Calculations on the Ag6 Au2 Sb1(0 1 0) surface in Immm (13.0 Å thin film) with r²SCAN+rVV10 yield a D(E) averaged from about 0.2 eV below to about 0.2 eV above EF of 0.311 states/eV per atom. With PBEsol, we obtain for the In2 Nb5(1 0 0) surface in C2/m (5.0 Å thin film) (remark: doubtful) a D(E) averaged from about 0.2 eV below to about 0.2 eV above EF of 1.224 states/eV per atom. With PBEsol, we obtain for the Mo2 Nb2 Zr1(0 0 1) surface in Cmcm (4.7 Å thin film) a D(E) averaged from about 0.2 eV below to about 0.2 eV above EF of 1.265 states/eV per atom. With r2SCAN, we obtain for the ε-Ti2N(0 0 1) surface in P42/mnm (6.0 Å thin film) a D(E) averaged from about 0.2 eV below to about 0.2 eV above EF of 0.969 states/eV per atom. With LDA, we obtain for the Al2 Rh1(10-10) surface in P-62m (18.4 Å thin film) a D(E) averaged from about 0.2 eV below to about 0.2 eV above EF of 0.381 states/eV per atom. With HSE06, we obtain for Hf5 Rh4 Zn1 in P4/mmm a D(E) averaged from about 0.2 eV below to about 0.2 eV above EF of 0.540 states/eV per atom. With r²SCAN+rVV10, we obtain for the C1 In2 Ni6(1 1 1) surface in Fm-3m (4.3 Å thin film) a D(E) averaged from about 0.2 eV below to about 0.2 eV above EF of 0.414 states/eV per atom. Calculations on the Mg8 Ni1 Pt2(1 1 0) surface in C2/m (12.8 Å thin film) with PBEsol yield a D(E) averaged from about 0.2 eV below to about 0.2 eV above EF of 0.398 states/eV per atom. With r2SCAN, we obtain for the (101) surface of Zr3Fe2Au in P4/mmm (5.9 Å film) a D(E) averaged from about 0.2 eV below to about 0.2 eV above EF of 0.844 states/eV per atom and a spin polarization near the Fermi level of -7.41 %. With HSE06, we obtain for the Mo3 Ta3 W2(1 0 0) surface in Immm (6.4 Å thin film) (remark: doubtful: the cells may differ in a second way, such as a distortion that only some of them made, so their differences needn't come from the stated change) a D(E) averaged from about 0.2 eV below to about 0.2 eV above EF of 0.794 states/eV per atom. With r²SCAN+D3(BJ), we obtain for a sheet of AgSb2Te4 in R-3m (2 layers) a D(E) averaged from about 0.2 eV below to about 0.2 eV above EF of 0.426 states/eV per atom. Calculations on a (101) film of Ta5Nb2 (about 10 Å thick ({710} on the underlying cubic axes), with Ti for the outermost Ta) with PBEsol yield a D(E) averaged from about 0.2 eV below to about 0.2 eV above EF of 1.164 states/eV per atom. With PBEsol, we obtain for the Cu1 Ti2 W1(1 1 0) surface in P4/mmm (4.5 Å thin film) a D(E) averaged from about 0.2 eV below to about 0.2 eV above EF of 0.963 states/eV per atom. Calculations on the (11-20) surface of HfTiPd4Al2 in P-6m2 (8.4 Å film) with PBEsol yield a D(E) averaged from about 0.2 eV below to about 0.2 eV above EF of 0.768 states/eV per atom. Calculations on the C1 Si1 Zr2(1 0 0) surface in Pmn21 (6.4 Å thin film) with PBEsol yield a D(E) averaged from about 0.2 eV below to about 0.2 eV above EF of 0.469 states/eV per atom. With r²SCAN+D3(BJ), we obtain for the (110) surface of Zr6C3N2 in C2/m (14.1 Å film) a D(E) averaged from about 0.2 eV below to about 0.2 eV above EF of 0.396 states/eV per atom. With HISS, we obtain for Sc4InGaN2 in P-6m2 a D(E) averaged from about 0.2 eV below to about 0.2 eV above EF of 0.410 states/eV per atom. Calculations on a (001) film of CrIr2 (about 8 Å thick ({0001} on the underlying hexagonal axes), with Co for the outermost Ir) with PBEsol (remark: doubtful) yield a D(E) averaged from about 0.2 eV below to about 0.2 eV above EF of 1.239 states/eV per atom, a spin polarization near the Fermi level of 32.46 % and a highest spin moment of any atom of 2.633 μB. Calculations on Ir5Rh4 in I4/mmm with r2SCAN yield a D(E) averaged from about 0.2 eV below to about 0.2 eV above EF of 0.961 states/eV per atom. Calculations on the Ni2 V1 Zn1(1 1 0) surface in P4/mmm (7.2 Å thin film) with LDA yield a D(E) averaged from about 0.2 eV below to about 0.2 eV above EF of 1.001 states/eV per atom. Calculations on Co1 Pt5 in P4/mmm with PBEsol yield a D(E) averaged from about 0.2 eV below to about 0.2 eV above EF of 1.381 states/eV per atom, a spin polarization near the Fermi level of -7.92 %, a polycrystalline shear modulus in the Voigt-Reuss-Hill approximation of 86.12 GPa, an E_Hill of 233.9 GPa, a C11 of 467.9 GPa and a C12 of 157.0 GPa. Calculations on the C2 Nb2 V1(0 0 1) surface in C2/m (5.5 Å thin film) with HSE06 yield a D(E) averaged from about 0.2 eV below to about 0.2 eV above EF of 0.486 states/eV per atom. With r²SCAN+SOC, we obtain for the (10-10) surface of Cs2BiF6 in P-3m1 (5.6 Å film) (remark: doubtful: the average over energy may be far from the value at the Fermi level itself, and can even change the other way) a D(E) averaged from about 0.2 eV below to about 0.2 eV above EF of 0.570 states/eV per atom. With r2SCAN, we obtain for the Al5 Co2 Ni1(1 0 0) surface in I4mm (7.9 Å thin film) a D(E) averaged from about 0.2 eV below to about 0.2 eV above EF of 0.500 states/eV per atom. Calculations on As1 Pt2 Sn1 Sr1 in P21/m with rMS-RPBEl yield a D(E) averaged from about 0.2 eV below to about 0.2 eV above EF of 0.448 states/eV per atom. With OFR2, we obtain for the In1 Pt3(0001) surface in P63/mmc (11.5 Å thin film) a D(E) averaged from about 0.2 eV below to about 0.2 eV above EF of 0.915 states/eV per atom. With r2SCAN, we obtain for the (110) surface of YAg2Al2 in P4/nmm (4.2 Å film) (remark: doubtful) a D(E) averaged from about 0.2 eV below to about 0.2 eV above EF of 0.830 states/eV per atom. Calculations on the (101) surface of Ba5Mg4Ga in P4/mmm (8.1 Å film) with r²SCAN+SOC (remark: doubtful) yield a D(E) averaged from about 0.2 eV below to about 0.2 eV above EF of 1.112 states/eV per atom. Calculations on the Au3 La3 Pd2(0 1 0) surface in Cmcm (10.5 Å thin film) with PBEsol yield a D(E) averaged from about 0.2 eV below to about 0.2 eV above EF of 0.643 states/eV per atom. With LDA, we obtain for the (010) surface of MgZr3Pt2PdAl2 in Amm2 (6.2 Å film) (remark: doubtful) a D(E) averaged from about 0.2 eV below to about 0.2 eV above EF of 1.095 states/eV per atom. Calculations on the Co2 Nb1(10-10) surface in P63/mmc (12.2 Å thin film) with PBEsol yield a D(E) averaged from about 0.2 eV below to about 0.2 eV above EF of 1.499 states/eV per atom, a spin polarization near the Fermi level of 1.17 % and a highest spin moment of any atom of 0.778 μB. With OFR2, we obtain for the Ge1 Nb2 Ni2 Si1(0 1 0) surface in Pmc21 (14.2 Å thin film) a D(E) averaged from about 0.2 eV below to about 0.2 eV above EF of 0.778 states/eV per atom.